DFT results

Formula, Symmetry, Functional, Polycrystalline transverse sound velocity [km/s], Debye temperature from elastic wave velocities [K]
rhombohedral SnZn2SiO6, R3, SevenNet-l3i5 (machine-learned potential), 3.918, 600.4